Boltzmann equation in r2SCAN+rVV10 run on HgZrS₂ [P3̄m1], temperature: 300 finished: mean fractional phonon linewidth ⟨Γ/ω⟩ at T = 300 K from vdW-corrected r²SCAN = 26.2 %